| formula | space group | case | theory | remark | conduction-band effective mass [m_0] |
|---|---|---|---|---|---|
| In2AlTeSe2 | Cm | - | r2SCAN+D3(BJ) | - | 0.16 |
| GeAs2 | Pbam | sheet, 2 layers | r2SCAN+D3(BJ) | - | 0.19 |
| InAlGa2P2Sb2 | P1 | - | PBEsol+D3(BJ) | - | 0.07 |
| BaAgSbSe3 | P21/m | - | HISS+SOC | - | 0.28 |
| NaLi4NBr2 | R-3m | - | DFT-r2SCAN | - | 0.34 |
| W3Mo2S7Se3 | Cm | - | rVV10 | - | 0.66 |
| NaAlSe2 | I-42d | - | DFT (LDA) | - | 0.21 |
| YLuCl5F | I4mm | - | DFT-r2SCAN | - | 0.69 |
| Li3Lu3Se5S | Cm | - | r2SCAN+rVV10 | doubtful | 0.41 |
| CdHgTe2 | P21/c | sheet, 1 layer | GAM | - | 0.13 |
| Sc2GaAlN4 | C2/m | - | r2SCAN+SOC | doubtful | 0.46 |
| Ba2CoB2O6 | C2/m | - | DFT-r2SCAN | not the ground state; doubtful | 5.08 |
| Sb2Se3 | P21/c | freestanding sheet, 1 layer | r2SCAN+D3(BJ) | - | 0.45 |
| K2AsPH2 | P1 | - | DFT-r2SCAN | - | 0.47 |
| Rb2Se5 | C2/m | - | DFT-HSE06 | - | 0.73 |
| RbNaSe | P4/nmm | - | DFT-PBEsol | - | 0.23 |
| NaLiMn2Cl6 | R3 | - | DFT-PBEsol | doubtful | 5.55 |
| Cs3BiTe3 | R3m | - | r2SCAN+rVV10 | - | 0.51 |
| Cs6BiSbTe6 | R3m | - | WC | - | 0.50 |
| InSbSe | Pm | sheet, 2 layers | PBEsol+D3 | - | 0.23 |
| Rb2ZrCl4Br2 | C2/m | - | DFT (LDA) | - | 2.29 |
| MgIn2Te4 | Ama2 | - | MGGAC | - | 0.21 |
| YLuO3 | R-3 | - | DFT-PBEsol | - | 0.44 |
| AlHfNbO6 | P42nm | - | HISS+SOC | - | 1.20 |
| BeZnSiGeAs4 | I-4 | - | GAM | doubtful | 0.17 |
| Ni2PtF8 | C2/m | - | GAM | not the ground state; doubtful | 2.22 |
| MgHfO3 | R-3 | - | WC | - | 1.88 |
| Zr3Pd3GeSi2 | Imm2 | - | optPBE-vdW | doubtful | 0.72 |
| Ga2GeSe | I-42d | - | mBEEF | - | 0.05 |
| KAuCl2 | P63/mmc | - | DFT-PBEsol | - | 0.71 |
| NiSiSe | Pca21 | - | r2SCAN+rVV10 | doubtful: the gap is so narrow that the bands may be inverted | 0.72 |
| SrIn2I4 | C2/m | - | DFT-r2SCAN | - | 0.50 |